Compound	Symmetry	Case	Theory	Remark	Heat of formation [eV/atom]	expt.
2H-SiC	P63mc	started as wurtzite	PBEsol	-	-0.3	SiC (cubic, beta, F-43m): formation enthalpy = -65.3 kJ/mol (298.15 K)
Ti2Sn	No. 194	-	HSE06	doubtful: it includes the strain energy of another functional's geometry	-0.4	-
Ru4CoPtAl6	No. 123	-	PBEsol	-	-0.7	-
Cs2RbCoO6	Fm-3m	-	LDA	doubtful: the run may have ended in a false, metastable or unconverged electronic or spin state	-1.0	-
LaCuGe	No. 194	-	HSE06	doubtful: it includes the strain energy of another functional's geometry	-0.8	-
C12H4Cl4Se2S4	No. 2	-	r2SCAN+rVV10	-	0.1	-
RuPd4PtSi3	No. 38	-	MACE-MPA-0 (machine-learned potential)	-	-0.6	-
Ga3BNAs3	No. 8	-	r2SCAN	-	-0.1	-
Ag5Pt4Ni	No. 47	-	PBEsol	-	0.1	-
Mn5Al6	No. 71	-	HSE06	doubtful	-0.1	-
ZrIrCuIn	F-43m	-	HSE06	doubtful: it includes the strain energy of another functional's geometry	-0.6	-
SrVF6	Fm-3m	-	r2SCAN	-	-3.5	-
Cd2Zn3Se3Te2	No. 8	-	r2SCAN	-	-0.7	-
AgIn3As2Te2	P-4m2	-	LDA	-	-0.2	-
VTi2S2Se4	No. 156	-	rev-vdW-DF2	-	-1.0	-
CoNi7	No. 187	-	PBEsol	-	0.0	-